Calculated properties

* GaPb on amorphous Al2O3: DFT (r2SCAN) (remark: a learned potential made the glass) Φ_m of the separated electrode 3.96 eV, work of adhesion W_ad for rigid separation 0.399 J/m^2
* Au3Ti on an a-HfO2 substrate: DFT (r2SCAN) (remark: a learned potential made the glass) Φ_m of the separated electrode 4.07 eV, work of adhesion W_ad for rigid separation 2.26 J/m^2
* IrRu on an a-ZrO2 substrate: DFT (r2SCAN) (remark: a learned potential made the glass) Φ_m of the separated electrode 4.70 eV, work of adhesion W_ad for rigid separation 2.23 J/m^2
* BaMo on an a-ZrO2 substrate: DFT (r2SCAN) (remark: a learned potential made the glass) Φ_m of the separated electrode 2.40 eV, work of adhesion W_ad for rigid separation 2.69 J/m^2